{"formula": "initially bare GaAs(110), after adsorbing 17.7 Cl per nm²", "case": "1.35 nm² cell", "xc": "r2SCAN+rVV10", "remark": "a rebuilt layer, which a real surface needn't reach", "mean q_Bader(As) before modification, lifted surface As bonded to 2 added Cl atoms [e]": -0.63, "mean Bader charge of lifted surface As bonded to 2 Cl from the added atoms, after modification [e]": 0.86, "average pre-modification As–Ga bond distance over the unbroken backbonds of lifted surface As coordinated to 2 added Cl [Å]": 2.417, "mean bond length after surface treatment for the retained back bonds to gallium of a lifted surface arsenic atom binding 2 added Cl [Å]": 2.488}
{"formula": "initially clean (100) surface of TiN after 1.4 N per nm² have each been replaced by 3 Cl", "case": "simulation cell with a 0.71 nm² cross-section parallel to the surface", "xc": "r2SCAN+rVV10", "avg. Bader partial charge prior to modification, surface Ti binding 1 added Cl [e]": 1.84, "mean Bader charge of surface Ti bonded to 1 added Cl, after modification [e]": 1.83, "initial mean bond distance to back-bonded N neighbours, intact bonds, for surface Ti that takes up 1 added Cl [Å]": 2.088, "average length of the unbroken Ti–N back bonds after surface modification, for surface Ti atoms with 1 added Cl attached [Å]": 2.090}
{"formula": "HF/GaN(10-10) (3.0 molecules nm⁻² adsorbed on the clean surface)", "case": "simulation cell with a 0.99 nm² cross-section parallel to the surface", "xc": "r2SCAN+rVV10", "avg. Bader partial charge prior to modification, surface N binding 1 added H [e]": -1.59, "mean Bader charge of surface N bonded to 1 added H, after modification [e]": -1.50, "initial mean bond distance to back-bonded Ga neighbours, intact bonds, for surface N that takes up 1 added H [Å]": 1.858, "average length of the unbroken N–Ga back bonds after surface modification, for surface N atoms with 1 added H attached [Å]": 1.939}
{"formula": "Si(100)-(2×1), with one H on each dimer atom, after adsorbing 5.1 HF per nm²", "case": "1.18 nm² cell", "xc": "r2SCAN+rVV10", "remark": "a rebuilt layer, which a real surface needn't reach", "avg. Bader partial charge prior to modification, surface Si binding 1 added H [e]": -0.02, "mean Bader charge of surface Si bonded to 1 added H, after modification [e]": 0.72, "average backbond length to Si before the modification for surface Si bound to 1 of the added H (intact backbonds only) [Å]": 2.364, "average length of the unbroken Si–Si back bonds after surface modification, for surface Si atoms with 1 added H attached [Å]": 2.364}
{"formula": "initially bare α-quartz SiO2(0001), closed by siloxane bridges, after adsorbing 3.5 HF per nm²", "case": "1.44 nm² cell", "xc": "r2SCAN+rVV10", "remark": "a rebuilt layer, which a real surface needn't reach", "avg. Bader partial charge prior to modification, surface O binding 1 added H [e]": -1.67, "mean Bader charge of surface O bonded to 1 added H, after modification [e]": -1.46, "initial mean bond distance to back-bonded Si neighbours, intact bonds, for surface O that takes up 1 added H [Å]": 1.609, "average length of the unbroken O–Si back bonds after surface modification, for surface O atoms with 1 added H attached [Å]": 1.604}
{"formula": "H-terminated Ge(111) (one H per top Ge atom) with 0.8 H per nm² replaced by I", "case": "simulation cell with a 1.25 nm² cross-section parallel to the surface", "xc": "r2SCAN+rVV10", "avg. Bader partial charge prior to modification, surface Ge binding 1 added I [e]": 0.31, "mean Bader charge of surface Ge bonded to 1 added I, after modification [e]": 0.24, "average backbond length to Ge before the modification for surface Ge bound to 1 of the added I (intact backbonds only) [Å]": 2.438, "average length of the unbroken Ge–Ge back bonds after surface modification, for surface Ge atoms with 1 added I attached [Å]": 2.441}
{"formula": "rearranged OH-terminated amorphous InGaZnO4 after adsorption of 5.2 HCl/nm²", "case": "simulation cell with a 1.16 nm² cross-section parallel to the surface", "xc": "r2SCAN+rVV10", "remark": "a rebuilt layer, which a real surface needn't reach; one patch of a glass that a learned potential made", "avg. Bader partial charge prior to modification, surface Ga binding 1 added Cl [e]": 1.92, "mean Bader charge of surface Ga bonded to 1 added Cl, after modification [e]": 1.89, "initial mean bond distance to back-bonded O neighbours, intact bonds, for surface Ga that takes up 1 added Cl [Å]": 1.864, "average length of the unbroken Ga–O back bonds after surface modification, for surface Ga atoms with 1 added Cl attached [Å]": 1.893}
{"formula": "monolayer MoS2, after adsorbing 8.6 H per nm²", "case": "1.40 nm² cell", "xc": "r2SCAN+rVV10", "remark": "a rebuilt layer, which a real surface needn't reach", "avg. Bader partial charge prior to modification, surface S binding 1 added H [e]": -0.66, "mean Bader charge of surface S bonded to 1 added H, after modification [e]": -0.30, "initial mean bond distance to back-bonded Mo neighbours, intact bonds, for surface S that takes up 1 added H [Å]": 2.403, "average length of the unbroken S–Mo back bonds after surface modification, for surface S atoms with 1 added H attached [Å]": 2.654}
{"formula": "pristine rutile TiO2(110) after substitution of 2 Cl for each of 5.2 O/nm²", "case": "simulation cell with a 1.15 nm² cross-section parallel to the surface", "xc": "r2SCAN+rVV10", "remark": "a rebuilt layer, which a real surface needn't reach; sensitive to the slab's thickness", "avg. Bader partial charge prior to modification, surface Ti binding 1 added Cl [e]": 2.33, "mean Bader charge of surface Ti bonded to 1 added Cl, after modification [e]": 2.31, "initial mean bond distance to back-bonded O neighbours, intact bonds, for surface Ti that takes up 1 added Cl [Å]": 1.961, "average length of the unbroken Ti–O back bonds after surface modification, for surface Ti atoms with 1 added Cl attached [Å]": 1.932}
{"formula": "initially bare monoclinic HfO2 (-111) surface at a HBr coverage of 1.5 nm⁻²", "case": "simulation cell with a 1.31 nm² cross-section parallel to the surface", "xc": "r2SCAN+rVV10", "avg. Bader partial charge prior to modification, surface Hf binding 1 added Br [e]": 2.69, "mean Bader charge of surface Hf bonded to 1 added Br, after modification [e]": 2.67, "initial mean bond distance to back-bonded O neighbours, intact bonds, for surface Hf that takes up 1 added Br [Å]": 2.098, "average length of the unbroken Hf–O back bonds after surface modification, for surface Hf atoms with 1 added Br attached [Å]": 2.147}
{"formula": "initially bare Al(111), after adsorbing 10.9 Br per nm²", "case": "0.83 nm² cell", "xc": "r2SCAN+rVV10", "remark": "a rebuilt layer, which a real surface needn't reach", "mean q_Bader(Al) before modification, lifted surface Al bonded to 4 added Br atoms [e]": 0.01, "mean Bader charge of lifted surface Al bonded to 4 Br from the added atoms, after modification [e]": 2.37}
{"formula": "HF/Y2O3(111) (bixbyite phase, coverage 3.1 nm⁻², clean starting surface)", "case": "simulation cell with a 1.94 nm² cross-section parallel to the surface", "xc": "r2SCAN+rVV10", "avg. Bader partial charge prior to modification, surface Y binding 1 added F [e]": 2.19, "mean Bader charge of surface Y bonded to 1 added F, after modification [e]": 2.25, "initial mean bond distance to back-bonded O neighbours, intact bonds, for surface Y that takes up 1 added F [Å]": 2.258, "average length of the unbroken Y–O back bonds after surface modification, for surface Y atoms with 1 added F attached [Å]": 2.309}